Simulation summary

orthorhombic B<sub>3</sub>NP<sub>2</sub> in Imm2
functional: GFN1-xTB (tight binding)
electron effective mass m*: 1.14 m0